Calculated properties

transition-state theory on PBEsol with r2SCAN+rVV10's prefactor gives one adsorbed Cu atom at an A-type step (square microfacet) of Cu(111) with an alternating Cu–Sn step edge (remark: the same calculation in r2SCAN+rVV10 missed its lab check on barriers; the adatom is metastable, as it's lower once it enters or rearranges the surface; the added element's arrangement is assumed; the prefactor is assumed, and may be tenfold off) a rate per path of descending the step by exchange (25 °C) of 1.4e+09 s⁻¹, a rate per path of descending the step by exchange (100 °C) of 6e+09 s⁻¹, a rate per path of descending the step by exchange (250 °C) of 3.2e+10 s⁻¹ and a rate per path of descending the step by exchange (400 °C) of 8e+10 s⁻¹.
transition-state theory on PBEsol gives a single Mo adatom at a B step (with a triangular microfacet) of Rh(111) (remark: the same calculation in r2SCAN+rVV10 missed its lab check on barriers; the adatom is metastable, as it's lower once it enters or rearranges the surface; the prefactor is assumed, and may be tenfold off; only a scale, as the barrier is under 3 kT) a rate per path of descending the step by exchange (25 °C) of 4.7e+11 s⁻¹, a rate per path of descending the step by exchange (100 °C) of 7e+11 s⁻¹, a rate per path of descending the step by exchange (250 °C) of 1.1e+12 s⁻¹ and a rate per path of descending the step by exchange (400 °C) of 1.4e+12 s⁻¹.
transition-state theory on PBEsol with r2SCAN+rVV10's prefactor gives a single Ir adatom at an A step (with a square microfacet), with Zn in every second site of its edge, of Ir(111) (remark: the same calculation in r2SCAN+rVV10 missed its lab check on barriers; the adatom is metastable, as it's lower once it enters or rearranges the surface; the added element's arrangement is assumed; the prefactor is assumed, and may be tenfold off; only a scale, as the barrier is under 3 kT) a rate per path of descending the step by exchange (25 °C) of 2.2e+11 s⁻¹, a rate per path of descending the step by exchange (100 °C) of 3.6e+11 s⁻¹, a rate per path of descending the step by exchange (250 °C) of 6.4e+11 s⁻¹ and a rate per path of descending the step by exchange (400 °C) of 8.8e+11 s⁻¹.
transition-state theory on r2SCAN+rVV10 with PBEsol's prefactor gives one adsorbed Ru atom at a B-type step (triangular, {111}-like step face) on Ru(0001) (remark: this method missed its lab check on barriers; the program warned about an electronic state; functionals disagree on its spin; the slab's magnetism may be an artefact; the prefactor is assumed, and may be tenfold off) a rate per path of descending the step by exchange (25 °C) of 11000 s⁻¹, a rate per path of descending the step by exchange (100 °C) of 550000 s⁻¹, a rate per path of descending the step by exchange (250 °C) of 4.9e+07 s⁻¹ and a rate per path of descending the step by exchange (400 °C) of 5.9e+08 s⁻¹.
transition-state theory on RPBE with r2SCAN+rVV10's prefactor gives a single Mo adatom at a close-packed step of Mo(110) (remark: the same calculation in r2SCAN+rVV10 missed its lab check on barriers; the prefactor is assumed, and may be tenfold off) a rate per path of descending the step by exchange (25 °C) of 2.0 s⁻¹, a rate per path of descending the step by exchange (100 °C) of 520 s⁻¹, a rate per path of descending the step by exchange (250 °C) of 290000 s⁻¹ and a rate per path of descending the step by exchange (400 °C) of 9.6e+06 s⁻¹.
transition-state theory on r2SCAN+rVV10 with RPBE's prefactor predicts that a single Ru adatom at an A step (with a square microfacet) of fcc Co(111) (remark: this method missed its lab check on barriers; the prefactor is assumed, and may be tenfold off) has a rate per path of descending the step by exchange (25 °C) of 63000 s⁻¹, a rate per path of descending the step by exchange (100 °C) of 2e+06 s⁻¹, a rate per path of descending the step by exchange (250 °C) of 1.1e+08 s⁻¹ and a rate per path of descending the step by exchange (400 °C) of 9.4e+08 s⁻¹.